{"formula": "Zr₃SeS₅", "sg": "R3", "xc": "GW (G0W0@r²SCAN)", "calculated E_g (direct) [eV]": 2.253}
{"formula": "AlBiSbInO6", "sg": "R3", "case": "at 2 GPa", "xc": "AM05", "calculated E_g (direct) [eV]": 3.099}